At the r2SCAN on r2SCAN+rVV10 geometries level, a surface As atom (bonded to 3 In, and to Zn of the adsorbate; 0.3 Å below the adsorbate-free surface's top heavy atom) beside the adsorbed product of the step ZnEt2 → ZnEt* + Et* on bare InAs(110) (coverage 0.64 per nm²) (remark: the product may have lower forms) shows a Bader charge of As (ground state) of -0.80 e and a Bader charge of As (with the core hole, counting its charge) of -0.81 e.
At the r2SCAN level, the As-Ga pair (As_{Ge}–Ga_{Ge}) in argutite (germanium dioxide) (charge 0, atom: As with 6 O at 1.80 to 1.87 Å, part of the defect) shows a Bader charge of As (ground state) of 2.80 e.
At the r2SCAN on r2SCAN+rVV10 geometries level, a surface As atom (bonded to 3 Ga, and to Pt of the adsorbate; 0.2 Å below the adsorbate-free surface's top heavy atom) beside intact adsorbed Pt(MeCp)Me3 on clean GaAs(110) (areal coverage of 0.74 per square nanometer) (remark: partly dissociated, with a bond stretched by over 18%) shows a Bader charge of As (ground state) of -0.59 e and a Bader charge of As (with the core hole, counting its charge) of -0.68 e.